First-principles data

r2SCAN+rVV10 predicts that the reaction In(CH3)3(g) → In(CH3)2* + CH3* (dissociative adsorption; In(CH3)2 goes to the N rest atom and CH3 to the Al adatom) at an adatom and the nearest rest atom (bare Al and bare N) on clean AlN(000-1)-(2×2) surface with Al adatoms (slab model with a 1.00 nm² lateral cell) (remark: not checked against measurements; other bonds change too) has an energy change on going from the separated reactants to the product of -4.80 eV.